Simulation summary

Li7TaO6 [No. 1] | r²SCAN | theoretical density: 4.32 g/cm3 | formation energy with respect to competing phases: 15 meV/atom | E_coh: 4.96 eV per atom
vanadium antimonate [No. 60] | r2SCAN+rVV10 | theoretical density: 5.00 g/cm3 | formation energy with respect to competing phases: 90 meV/atom | E_coh: 5.24 eV per atom; vs measured: VSbO4 (P42/mnm): density 5980 kg/m³
Zr6P2N [No. 12] | r²SCAN | theoretical density: 6.43 g/cm3 | formation energy with respect to competing phases: 27 meV/atom | E_coh: 6.33 eV per atom | electronic DOS g(EF): 0.54 per eV per atom
Cu3Au-type MnPt3 | r²SCAN | theoretical density: 17.80 g/cm3 | formation energy with respect to competing phases: -41 meV/atom | E_coh: 5.58 eV per atom | electronic DOS g(EF): 0.72 per eV per atom
Y2CdN [No. 63] | r²SCAN | theoretical density: 6.26 g/cm3 | formation energy with respect to competing phases: 65 meV/atom | E_coh: 4.64 eV per atom | electronic DOS g(EF): 0.45 per eV per atom
WRh5 [No. 189] | r²SCAN | theoretical density: 13.85 g/cm3 | formation energy with respect to competing phases: 18 meV/atom | E_coh: 6.05 eV per atom | electronic DOS g(EF): 1.00 per eV per atom
Ni2ZrGe [No. 14] | r²SCAN | theoretical density: 8.19 g/cm3 | E_coh: 5.32 eV per atom | electronic DOS g(EF): 0.408 per eV per atom
Al2Si2O7 [No. 15] | r²SCAN | theoretical density: 3.19 g/cm3 | formation energy with respect to competing phases: 8 meV/atom | E_coh: 6.46 eV per atom; vs measured: Al2Si2O7 (metakaolinite): density 2.6 g/cm³ (298 K)
Bi4GeTe7 [P-3m1] | r2SCAN+rVV10 | theoretical density: 7.44 g/cm3 | formation energy with respect to competing phases: 11 meV/atom | E_coh: 2.87 eV per atom; vs measured: density 7.638 g/cm³ (trigonal, from X-ray cell)
Sc2SnP [No. 166] | r²SCAN | theoretical density: 4.58 g/cm3 | formation energy with respect to competing phases: 31 meV/atom | E_coh: 4.84 eV per atom | electronic DOS g(EF): 0.36 per eV per atom
GeV4Se8 [No. 119] | r²SCAN | theoretical density: 5.38 g/cm3 | formation energy with respect to competing phases: 0 meV/atom | E_coh: 4.14 eV per atom | electronic DOS g(EF): 0.39 per eV per atom; vs measured: GeV4Se8 (cubic, F-43m): density 5.787 g/cm³ (calculated from X-ray cell)
CaCu6Ge2 [P4/mmm] | PBEsol | theoretical density: 7.22 g/cm3 | formation energy with respect to competing phases: 48 meV/atom | electronic DOS g(EF): 0.30 per eV per atom
Tm5URu6 [No. 71] | r²SCAN | theoretical density: 12.61 g/cm3 | formation energy with respect to competing phases: -92 meV/atom | electronic DOS g(EF): 0.45 per eV per atom
FeCo4Al [P3m1] | r²SCAN | theoretical density: 7.77 g/cm3 | formation energy with respect to competing phases: 34 meV/atom | E_coh: 4.74 eV per atom | electronic DOS g(EF): 0.63 per eV per atom
CdIn2GeN4 [No. 31] | r²SCAN | theoretical density: 6.80 g/cm3 | formation energy with respect to competing phases: -3 meV/atom | E_coh: 3.70 eV per atom
Cu2MgGeSe4 [No. 121] | r2SCAN+rVV10 | theoretical density: 5.02 g/cm3 | formation energy with respect to competing phases: 24 meV/atom | E_coh: 3.68 eV per atom
BaAu4Al4 [No. 87] | r²SCAN | theoretical density: 9.03 g/cm3 | formation energy with respect to competing phases: 0 meV/atom | E_coh: 3.98 eV per atom | electronic DOS g(EF): 0.18 per eV per atom
Zr2SnN [No. 194] | r²SCAN | theoretical density: 7.56 g/cm3 | formation energy with respect to competing phases: 54 meV/atom | E_coh: 6.08 eV per atom | electronic DOS g(EF): 0.42 per eV per atom
CaSb2Te4 [No. 166] | r²SCAN | theoretical density: 5.53 g/cm3 | formation energy with respect to competing phases: 36 meV/atom | E_coh: 2.93 eV per atom
chalcopyrite AgAlSe2 [I-42d] | r2SCAN+rVV10 | theoretical density: 5.01 g/cm3 | formation energy with respect to competing phases: -39 meV/atom | E_coh: 3.79 eV per atom; vs measured: density 5.07 g/cm³ (chalcopyrite, X-ray)
bismuth monotelluride [No. 164] | r2SCAN+rVV10 | theoretical density: 8.00 g/cm3 | formation energy with respect to competing phases: 3 meV/atom | E_coh: 2.75 eV per atom | electronic DOS g(EF): 0.02 per eV per atom; vs measured: density 8.16 g/cm³ (tsumoite, hexagonal)
CaNiRuB2 [No. 119] | r²SCAN | theoretical density: 5.36 g/cm3 | formation energy with respect to competing phases: -38 meV/atom | E_coh: 5.54 eV per atom | electronic DOS g(EF): 0.14 per eV per atom
Th5CSb3 [No. 193] | r²SCAN | theoretical density: 10.50 g/cm3 | formation energy with respect to competing phases: -71 meV/atom | E_coh: 5.91 eV per atom | electronic DOS g(EF): 0.56 per eV per atom
YPSe4 [No. 2] | vdW-DF-cx | theoretical density: 4.62 g/cm3 | formation energy with respect to competing phases: 32 meV/atom
Mg4ZnO5 [No. 12] | vdW-DF3-opt2 | theoretical density: 4.24 g/cm3 | formation energy with respect to competing phases: 21 meV/atom
Mg30FeSnO32 [No. 123] | r2SCAN+U | theoretical density: 3.82 g/cm3 | formation energy with respect to competing phases: 65 meV/atom
Mg5SeS4 [No. 139] | r2SCAN+rVV10 | theoretical density: 3.02 g/cm3 | formation energy with respect to competing phases: 11 meV/atom | E_coh: 4.05 eV per atom
Sb4Se3S3 [No. 11] | r2SCAN+rVV10 | theoretical density: 5.16 g/cm3 | formation energy with respect to competing phases: 1 meV/atom | E_coh: 3.15 eV per atom
Pd6Ag3Ge [No. 12] | r²SCAN | theoretical density: 10.98 g/cm3 | formation energy with respect to competing phases: 31 meV/atom | E_coh: 3.90 eV per atom | electronic DOS g(EF): 0.41 per eV per atom
Ca3Ga4 [No. 71] | r²SCAN | theoretical density: 3.84 g/cm3 | formation energy with respect to competing phases: 12 meV/atom | E_coh: 3.07 eV per atom | electronic DOS g(EF): 0.51 per eV per atom
Na12LiTl6 [R-3] | r2SCAN+rVV10 | theoretical density: 4.70 g/cm3 | formation energy with respect to competing phases: 22 meV/atom | E_coh: 1.66 eV per atom | electronic DOS g(EF): 0.49 per eV per atom
cesium tetrafluoroarsenate(III) [No. 4] | r²SCAN | theoretical density: 3.76 g/cm3 | formation energy with respect to competing phases: -16 meV/atom | E_coh: 3.76 eV per atom